Formula  Space group  Method  Result
KLi$_{3}$Np$_{2}$S$_{6}$  C2/m, No. 12  DFT (r2SCAN)  m*$_{DOS}$ (electrons) 14 m_0; N$_{C}$ (300 K) 1.4e+21 cm^-3; ΔE to next CB (same spin) 0.00 eV; effective hole mass 2.1 m_0; DOS effective mass m*$_{DOS}$ (holes) 2.8 m_0; hole effective density of states (Nv) at room temperature 1.2e+20 cm^-3
BaCuPd$_{2}$F$_{8}$  P$\bar{1}$, No. 2  DFT (r2SCAN)  m*$_{DOS}$ (electrons) 18 m_0; N$_{C}$ (300 K) 1.9e+21 cm^-3; ΔE to next CB (same spin) 0.67 eV; effective hole mass 16 m_0; DOS effective mass m*$_{DOS}$ (holes) 11 m_0; hole effective density of states (Nv) at room temperature 9.2e+20 cm^-3
Ca2CdAs2  Cmc21  r2SCAN+rVV10  m*$_{DOS}$ (electrons) 0.18 m_0; N$_{C}$ (300 K) 2e+18 cm^-3; splitting between the lowest and second-lowest conduction bands 0.28 eV; effective hole mass 0.51 m_0; DOS effective mass m*$_{DOS}$ (holes) 0.58 m_0; hole effective density of states (Nv) at room temperature 1.1e+19 cm^-3
KHg$_{2}$AlBr$_{4}$  P1, No. 1  r2SCAN+rVV10  m*$_{DOS}$ (electrons) 1.3 m_0; N$_{C}$ (300 K) 3.7e+19 cm^-3; splitting between the lowest and second-lowest conduction bands 0.66 eV; effective hole mass 0.45 m_0; DOS effective mass m*$_{DOS}$ (holes) 1.1 m_0; hole effective density of states (Nv) at room temperature 3e+19 cm^-3
C13H28N2O13  P1  r2SCAN+rVV10  m*$_{DOS}$ (electrons) 2.5 m_0; N$_{C}$ (300 K) 9.6e+19 cm^-3; splitting between the lowest and second-lowest conduction bands 0.26 eV; effective hole mass 11 m_0; DOS effective mass m*$_{DOS}$ (holes) 7.5 m_0; hole effective density of states (Nv) at room temperature 5.2e+20 cm^-3
PbInCrCl$_{6}$  P312, No. 149  r2SCAN+U+rVV10  m*$_{DOS}$ (electrons) 4.5 m_0; N$_{C}$ (300 K) 2.4e+20 cm^-3; ΔE to next CB (same spin) 0.06 eV; effective hole mass 1.9 m_0; DOS effective mass m*$_{DOS}$ (holes) 1.9 m_0; hole effective density of states (Nv) at room temperature 6.8e+19 cm^-3
K$_{2}$AgNbS$_{4}$  Fddd, No. 70  r2SCAN+rVV10  m*$_{DOS}$ (electrons) 4.2 m_0; N$_{C}$ (300 K) 2.2e+20 cm^-3; splitting between the lowest and second-lowest conduction bands 0.00 eV; effective hole mass 1.6 m_0; DOS effective mass m*$_{DOS}$ (holes) 2.6 m_0; hole effective density of states (Nv) at room temperature 1.1e+20 cm^-3
RbLiSeO$_{3}$·2H$_{2}$O  P1, No. 1  DFT (r2SCAN)  m*$_{DOS}$ (electrons) 1.6 m_0; N$_{C}$ (300 K) 5e+19 cm^-3; splitting between the lowest and second-lowest conduction bands 0.49 eV; effective hole mass 4.7 m_0; DOS effective mass m*$_{DOS}$ (holes) 7.5 m_0; hole effective density of states (Nv) at room temperature 5.2e+20 cm^-3
K$_{6}$CdF$_{8}$  Fm$\bar{3}$m, No. 225  DFT (r2SCAN)  m*$_{DOS}$ (electrons) 0.62 m_0; N$_{C}$ (300 K) 1.2e+19 cm^-3; splitting between the lowest and second-lowest conduction bands 2.49 eV; DOS effective mass m*$_{DOS}$ (holes) 30 m_0; hole effective density of states (Nv) at room temperature 4.2e+21 cm^-3; splitting of the top two valence bands 0.00 eV
FeV$_{2}$O$_{6}$  C2/c, No. 15  r2SCAN+U  m*$_{DOS}$ (electrons) 13 m_0; N$_{C}$ (300 K) 1.1e+21 cm^-3; ΔE to next CB (same spin) 0.00 eV; effective hole mass 27 m_0; DOS effective mass m*$_{DOS}$ (holes) 14 m_0; hole effective density of states (Nv) at room temperature 1.3e+21 cm^-3
Li$_{4}$MnCr$_{3}$(PO$_{4}$)$_{4}$  Pm, No. 6  r2SCAN+U  m*$_{DOS}$ (electrons) 3.9 m_0; N$_{C}$ (300 K) 1.9e+20 cm^-3; ΔE to next CB (same spin) 0.33 eV; E$_{CBM}$(opposite spin) − E$_{CBM}$ 0.27 eV; effective hole mass 3.4 m_0; DOS effective mass m*$_{DOS}$ (holes) 5.7 m_0
AgCd$_{2}$AlSe$_{4}$  I$\bar{4}$2m, No. 121  r2SCAN+rVV10  m*$_{DOS}$ (electrons) 0.13 m_0; N$_{C}$ (300 K) 1.2e+18 cm^-3; splitting between the lowest and second-lowest conduction bands 1.77 eV; effective hole mass 1.3 m_0; DOS effective mass m*$_{DOS}$ (holes) 2.6 m_0; hole effective density of states (Nv) at room temperature 1e+20 cm^-3
Cs5OCl2F  Cmc21  r2SCAN+rVV10  m*$_{DOS}$ (electrons) 0.42 m_0; N$_{C}$ (300 K) 6.8e+18 cm^-3; splitting between the lowest and second-lowest conduction bands 0.59 eV; effective hole mass 8.3 m_0; DOS effective mass m*$_{DOS}$ (holes) 13 m_0; hole effective density of states (Nv) at room temperature 1.1e+21 cm^-3
CaSbF5  P21/c  DFT (r2SCAN)  m*$_{DOS}$ (electrons) 0.95 m_0; N$_{C}$ (300 K) 2.3e+19 cm^-3; splitting between the lowest and second-lowest conduction bands 0.31 eV; effective hole mass 3.2 m_0; DOS effective mass m*$_{DOS}$ (holes) 5.2 m_0; hole effective density of states (Nv) at room temperature 3e+20 cm^-3
Mn3Ga2O8  C2/m  r2SCAN+U  m*$_{DOS}$ (electrons) 4.0 m_0; N$_{C}$ (300 K) 2e+20 cm^-3; ΔE to next CB (same spin) 0.08 eV; effective hole mass 2.8 m_0; DOS effective mass m*$_{DOS}$ (holes) 3.7 m_0; hole effective density of states (Nv) at room temperature 1.8e+20 cm^-3
CsRbY2S4  P-6m2  r2SCAN+rVV10  m*$_{DOS}$ (electrons) 1.3 m_0; N$_{C}$ (300 K) 3.6e+19 cm^-3; splitting between the lowest and second-lowest conduction bands 0.29 eV; effective hole mass 1.2 m_0; DOS effective mass m*$_{DOS}$ (holes) 3.8 m_0; hole effective density of states (Nv) at room temperature 1.8e+20 cm^-3